Al5PAs4 (I-4) (-4.5% biaxial strain in the (001) plane, other dimensions held) was studied in r2SCAN+D4, where its computed direct gap Eg,dir equals 1.863 eV.